{"compound": "ordered AlAs0.5Sb0.5", "space_group": "P4/mmm", "system": "2 GPa", "method": "PET-OMAD-S (machine-learned potential)", "remark": "without LO-TO splitting", "highest zone-center phonon [cm⁻¹]": 283}
{"compound": "PdCo3GeSi", "space_group": "Pmma", "method": "MACE-MPA-0 (machine-learned potential)", "remark": "without LO-TO splitting", "highest zone-center phonon [cm⁻¹]": 395}